{"formula": "Co6ZrSi4", "sg": "P-6m2", "case": "neutral H interstitial, 33-atom cell", "xc": "r2SCAN", "maximum host-atom displacement [angstrom]": 0.119}
{"formula": "Ba5Ag3", "sg": "Fmmm, no. 69", "case": "neutral native Ba interstitial, 32-atom cell", "xc": "r2SCAN", "maximum host-atom displacement [angstrom]": 1.592}
{"formula": "MnGa4Al", "sg": "I4/mcm, no. 140", "case": "neutral H interstitial defect, 24-atom cell", "xc": "PBEsol", "maximum host-atom displacement [angstrom]": 0.250}
{"formula": "Nb11W5", "sg": "Pm-3m", "case": "neutral C interstitial, 32-atom cell", "xc": "r2SCAN", "maximum host-atom displacement [angstrom]": 0.347}
{"formula": "Mg6CdZnO8", "sg": "Cmmm, no. 65", "case": "neutral H interstitial defect, 32-atom cell", "xc": "r2SCAN", "maximum host-atom displacement [angstrom]": 0.370}
{"formula": "Cr3As", "sg": "Pm-3n", "case": "neutral C interstitial, 32-atom cell", "xc": "r2SCAN", "maximum host-atom displacement [angstrom]": 0.373}
{"formula": "Sr4Ga3Ge", "sg": "Pmm2, no. 25", "case": "neutral O interstitial defect, 32-atom cell", "xc": "r2SCAN", "maximum host-atom displacement [angstrom]": 0.160}
{"formula": "YZnGa5", "sg": "P4/mmm, no. 123", "case": "neutral native Y interstitial, 28-atom cell", "xc": "r2SCAN", "maximum host-atom displacement [angstrom]": 0.889}
{"formula": "La2RhPtZn4", "sg": "Amm2", "case": "neutral La vacancy (17-fold site), 32-atom cell", "xc": "r2SCAN", "maximum host-atom displacement [angstrom]": 0.357}
{"formula": "Sc8SnSb5", "sg": "I-4, no. 82", "case": "neutral N interstitial defect, 28-atom cell", "xc": "r2SCAN", "maximum host-atom displacement [angstrom]": 0.381}